{"formula": "triclinic NiTi2As", "sg": "P-1, #2", "xc": "r2SCAN+SOC", "N(E) within ~0.4 eV of E_F [states/eV per atom]": 0.767}
{"formula": "tetragonal AlFe6Si", "sg": "P4/mmm, #123", "xc": "mBEEF", "N(E) within ~0.4 eV of E_F [states/eV per atom]": 0.477, "degree of spin polarisation around E_F [%]": -24.54, "maximum local spin moment [Bohr magnetons]": 2.508}
{"formula": "orthorhombic Co5RhMoW", "sg": "Amm2, #38", "xc": "DFT (PBEsol)", "N(E) within ~0.4 eV of E_F [states/eV per atom]": 0.853, "degree of spin polarisation around E_F [%]": -3.50, "maximum local spin moment [Bohr magnetons]": 0.464}
{"formula": "tetragonal Ga2CuV", "sg": "P4/mmm, #123", "case": "Pd substituting for Cu, substitution level 1/8", "xc": "SOGGA", "N(E) within ~0.4 eV of E_F [states/eV per atom]": 0.469}
{"formula": "monoclinic MoWTa2N4", "sg": "P2/m, #10", "case": "neutral Mo vacancy, 32-atom host supercell", "xc": "r2SCAN meta-GGA", "N(E) within ~0.4 eV of E_F [states/eV per atom]": 0.320}
{"formula": "W3VS7Se", "sg": "P3m1", "xc": "r2SCAN meta-GGA", "N(E) within ~0.4 eV of E_F [states/eV per atom]": 0.120, "degree of spin polarisation around E_F [%]": -44.51, "maximum local spin moment [Bohr magnetons]": 0.928}
{"formula": "Sc8C3O", "sg": "R-3m", "case": "Ta substituting for Sc (next to 3 C), 1 in 16", "xc": "r2SCAN+SOC", "N(E) within ~0.4 eV of E_F [states/eV per atom]": 0.597}
{"formula": "monoclinic Al3Cu2Co2", "sg": "Cm, #8", "case": "neutral Co antisite on the Al site (next to 2 Al, 5 Co and 3 Cu), 35-atom host supercell", "xc": "r2SCAN+rVV10", "N(E) within ~0.4 eV of E_F [states/eV per atom]": 0.398, "degree of spin polarisation around E_F [%]": -31.83, "net spin magnetic moment per cell [Bohr magnetons]": 14.96, "maximum local spin moment [Bohr magnetons]": 1.845}